compound	case	functional	remark	Fermi contact coupling of 115In at the atom carrying the most spin, charge state +2 [MHz]
single In vacancy near where Al2O3 meets the As-terminated (001) face of In0.5Ga0.5As	8.4 Å into the In0.5Ga0.5As from interface 2, the lower As-terminated (001) face of In0.5Ga0.5As against Al2O3, at a site bonded to 4 As	DFT-HSE06	one site in one model; the defect moves or rebonds away from this site; this method missed its lab check	2013.3